DFT results

With HSE06, we obtain for ScAl₅N₆ (P4̄m2, no. 115) (+1.6% biaxial strain in the (110) plane) a theoretical minimum vertical band gap of 3.881 eV.